According to r²SCAN, YCu2As2 [Pnma] has a volumetric mass density of 6.70 g/cm³, a formation energy with respect to competing phases of 61 meV/atom, a cohesive energy (E_coh) of 4.22 eV per atom and an electronic DOS g(EF) of 0.37 per eV per atom. According to r²SCAN, Na3PtAu2 [Cmcm] has a volumetric mass density of 8.91 g/cm³, a cohesive energy (E_coh) of 2.97 eV per atom and an electronic DOS g(EF) of 0.256 per eV per atom. At the r²SCAN level, LaPdSi [P4/nmm] shows a volumetric mass density of 6.89 g/cm³, a formation energy with respect to competing phases of 161 meV/atom, a cohesive energy (E_coh) of 5.07 eV per atom and an electronic DOS g(EF) of 0.93 per eV per atom. According to r²SCAN, Pt2PdSi [Imma] has a volumetric mass density of 14.76 g/cm³, a cohesive energy (E_coh) of 5.58 eV per atom and an electronic DOS g(EF) of 0.17 per eV per atom. Experimentally, SrSO4 (celestine, Pnma) has a density of 3.96 g/cm³. According to GGA-PBE, strontium sulphate [P2_1/m] has a volumetric mass density of 3.48 g/cm³, a formation energy with respect to competing phases of 39 meV/atom and a cohesive energy (E_coh) of 5.04 eV per atom. According to r²SCAN+U, Pb2Mn2CrO9 [P-1] has a volumetric mass density of 6.51 g/cm³ and a formation energy with respect to competing phases of -6 meV/atom. According to r²SCAN, CaCu2F7 [C2/c] has a volumetric mass density of 3.63 g/cm³, a formation energy with respect to competing phases of 32 meV/atom, a cohesive energy (E_coh) of 4.07 eV per atom and an electronic DOS g(EF) of 0.14 per eV per atom. At the r²SCAN level, Lu2Ni2In [Cmmm] shows a volumetric mass density of 10.16 g/cm³, a formation energy with respect to competing phases of -28 meV/atom, a cohesive energy (E_coh) of 4.63 eV per atom and an electronic DOS g(EF) of 0.48 per eV per atom. According to r²SCAN, Eu3Cr2O7 [I4/mmm] has a volumetric mass density of 7.75 g/cm³, a formation energy with respect to competing phases of 14 meV/atom, a cohesive energy (E_coh) of 5.73 eV per atom and an electronic DOS g(EF) of 1.17 per eV per atom. According to r²SCAN, MgRu2Si [Fm-3m] has a volumetric mass density of 8.03 g/cm³, a cohesive energy (E_coh) of 5.10 eV per atom and an electronic DOS g(EF) of 0.80 per eV per atom. According to r²SCAN+U, LiCu2CoO4 [P2/m] has a volumetric mass density of 5.96 g/cm³, a formation energy with respect to competing phases of 107 meV/atom and an electronic DOS g(EF) of 0.16 per eV per atom. According to r²SCAN, Ca3CdO4 [Cmmm] has a volumetric mass density of 4.55 g/cm³, a formation energy with respect to competing phases of 1 meV/atom and a cohesive energy (E_coh) of 5.07 eV per atom. According to r²SCAN, Mn2RuBe3 [P-3m1] has a volumetric mass density of 6.20 g/cm³, a formation energy with respect to competing phases of 84 meV/atom, a cohesive energy (E_coh) of 4.27 eV per atom and an electronic DOS g(EF) of 0.32 per eV per atom. At the r²SCAN+rVV10 level, Na3GaP2 [Ibam] shows a volumetric mass density of 2.50 g/cm³, a formation energy with respect to competing phases of 12 meV/atom and a cohesive energy (E_coh) of 2.78 eV per atom. According to r²SCAN, Sr2CaWO6 [Fm-3m] has a volumetric mass density of 5.83 g/cm³ and a cohesive energy (E_coh) of 6.06 eV per atom. According to r²SCAN+rVV10, Eu2CdBi2 [Cmc21] has a volumetric mass density of 8.55 g/cm³, a formation energy with respect to competing phases of -12 meV/atom, a cohesive energy (E_coh) of 3.10 eV per atom and an electronic DOS g(EF) of 0.09 per eV per atom. Measurements on GeS2 (orthorhombic, Fdd2) find a density of 2.94 g/cm³ (single crystal). At the optB86b-vdW level, 1T-germanium disulphide shows a volumetric mass density of 3.82 g/cm³. According to r²SCAN, La2ZnRhO6 [P21/c] has a volumetric mass density of 7.23 g/cm³, a formation energy with respect to competing phases of -10 meV/atom and a cohesive energy (E_coh) of 5.69 eV per atom. At the GGA-PBE level, LaRhB [P63/mmc] shows a volumetric mass density of 7.70 g/cm³, a formation energy with respect to competing phases of 190 meV/atom, a cohesive energy (E_coh) of 5.87 eV per atom and an electronic DOS g(EF) of 0.87 per eV per atom. Experiment gives ZnTe (F-43m) a density of 5.64 g/cm³ (300 K) and a cohesive energy of 109 kcal/mol. At the GGA-PBE level, zinc telluride [P-43n] shows a volumetric mass density of 5.90 g/cm³, a formation energy with respect to competing phases of 312 meV/atom, a cohesive energy (E_coh) of 1.92 eV per atom and an electronic DOS g(EF) of 0.53 per eV per atom. According to r²SCAN+D4, NH4Se2Br3 [P-1] has a volumetric mass density of 3.35 g/cm³ and a formation energy with respect to competing phases of 33 meV/atom. According to GGA-PBE, Nb2Os4Si3 [Ima2] has a volumetric mass density of 12.99 g/cm³, a formation energy with respect to competing phases of 126 meV/atom, a cohesive energy (E_coh) of 7.15 eV per atom and an electronic DOS g(EF) of 0.50 per eV per atom. According to r²SCAN+D4, P2Br3Cl4 [R3] has a volumetric mass density of 2.56 g/cm³ and a formation energy with respect to competing phases of 63 meV/atom. According to r²SCAN+U+rVV10, SnMoCl6 [P2] has a volumetric mass density of 3.27 g/cm³.